DFT results

B$_2$SbAs (Cm), +2% uniaxial strain along [100] / DFT-HSE06 / longest distance from As to its first shell of neighbours 2.192 Å / mean transverse strain -0.292 %